Formula & Symmetry & Case & Theory & Remark & Result \\
\hline
rhodium cluster (2 atoms) on α-phase Al2O3(0001) (fluorinated, 15.3 μ-F per nm²) & - & lowest-energy isomer identified, without surface reaction & GGA-PBEsol & the same calculation in r2SCAN+rVV10 missed its lab check & binding energy per atom relative to isolated adatoms (positive = bound) 1.96 eV; reaction energy for cluster(N) → cluster(N−1) + isolated adatom, all adsorbed 3.93 eV; formation energy per atom relative to the bulk metal 4.70 eV; cohesive energy per atom of the adsorbed cluster, including its bonding to the surface, vs. free atoms (positive = bound) 1.98 eV \\
amorphous Si3N4 bearing 4.3 NH2 groups and 4.3 NH groups per square nanometer & - & Cl atom (bonded to Si; accepting 2 H bonds from N; one of 2 alike) of intact adsorbed SiCl4, surface coverage 0.86 nm⁻² & r2SCAN on r2SCAN+rVV10 geometries & one small patch, and a learned potential made the glass; the surface is metastable, as it has a lower form; a bond of the surface opens & ground-state Bader charge of Cl -0.75 e; final-state partial charge on Cl from Bader analysis, including the charge of the core hole -0.01 e; ΔN_Bader of the adsorbate (core-hole state minus ground state, overestimates charge transfer) 0.14; range (max − min) of Cl 2p3/2 shifts over like atoms in the initial-state approximation 0.31 eV \\
H-passivated InN(0001) (2×2) surface with N adatoms & - & reaction GaCl(g) → GaCl* (adsorption of a growth species), cell cross-section 1.30 nm² parallel to the surface & HSE06-D3(BJ)//r2SCAN+rVV10 & not checked against measurements; a bond of the slab itself opens & adsorption energy (negative values indicate binding) -1.99 eV \\
a-GaZnO (Ga:Zn = 2:1) & - & O atom (bonded to 3 Ga; 3.99 Å from the defect) at interstitial H (charge -1; as H on metal; nearest metals Ga at 1.7 Å, Ga at 1.8 Å, Ga at 3.2 Å, Ga at 3.3 Å and Ga at 3.6 Å) & r2SCAN meta-GGA & such values missed their lab check; a learned potential made the glass; usually not the lowest form at this charge; includes a lasting rearrangement of the glass & ¹⁷O quadrupole coupling C_Q (eQV_zz/h) 4.31 MHz; electric field gradient asymmetry parameter 0.29 \\
(0001)-oriented wurtzite Al0.67Sc0.33N between short-circuited titanium-terminated TiN(111) electrodes & - & 8 cation planes thick, ordered alloy with zigzag chains of the rarer cation, rock-salt TiN strained to fit the film, single domain, with 1/3 N added for each outermost cation at its top interface, polarized toward the top interface & HSE06 band edges on the r2SCAN+rVV10 line-up & this method missed its lab check; the electrode is strained by up to 5.6% & n-type Schottky barrier with polarisation pointing away from the interface 1.00 eV; n-type Schottky barrier with polarisation pointing towards the interface 1.98 eV; p-type Schottky barrier with polarisation pointing away from the interface 3.28 eV; hole Schottky barrier height with polarization pointing toward the interface 2.30 eV \\
diamond cubic Si & Fd-3m & Ge on Si's site next to interstitial Cl, charge +1 & r2SCAN meta-GGA & such values missed their lab check; one k-point can split like atoms by about 0.3 eV; the frozen core may make Si's shifts 10 to 20% too large & silicon 2p initial-state core-level shift (CLS) in binding energy with respect to the pristine crystal, for the one atom with the lower value among 2 inequivalent types 3.6 Å from the center of the defect 0.25 eV; Si 2p BE(defective) − BE(pristine), initial state only, single atom, higher-valued of 2 kinds of site at 3.6 Å from the defect centre 0.38 eV; Si 2p XPS binding energy shift from the pristine host (initial-state approximation, one atom 3.7 Å away from the defect center) 0.35 eV; Si 2p XPS binding energy shift from the pristine host (initial-state approximation, one atom 3.9 Å away from the defect center) 0.37 eV; Si 2p XPS binding energy shift from the pristine host (initial-state approximation, one atom 4.3 Å away from the defect center) 0.37 eV; silicon 2p initial-state core-level shift (CLS) in binding energy with respect to the pristine crystal, for the one atom with the lower value among 2 inequivalent types 4.7 Å from the center of the defect 0.29 eV \\
Al + Bi system (two neutral atoms in free space) & - & for the lowest state found, signed by the polarity of the bismuth end & scalar-relativistic r2SCAN & - & net electric dipole at a pair distance of 0.6 Å 1.41 D; net electric dipole at a pair distance of 0.7 Å 0.12 D; net electric dipole at a pair distance of 0.8 Å -0.31 D; net electric dipole at a pair distance of 0.9 Å 0.02 D; net electric dipole at a pair distance of 1 Å -0.06 D; net electric dipole at a pair distance of 1.1 Å -0.23 D \\
amorphous SiO2 with 4.1 OH per nm² & - & reaction O-[C5H15N2Si]* + HfCl4 → O-HfCl3* + [C5H15N2Si]Cl at a full inhibitor layer of tris(dimethylamino)(methyl)silane (bound by SiMe(NMe2)3 + H* → SiC5H15N2* + C2H7N; 1.4 per nm²), less one molecule per cell,, 1.45 nm² cell & r2SCAN+rVV10 & one patch of a glass that a learned potential made; the slab has a lower form & Bader net atomic charge of the reacting O at the saddle point -1.61 e; Bader net atomic charge of the reacting Si at the saddle point 3.06 e; Bader net atomic charge of the reacting Hf at the saddle point 2.50 e; Bader net atomic charge of the reacting Cl at the saddle point -0.71 e \\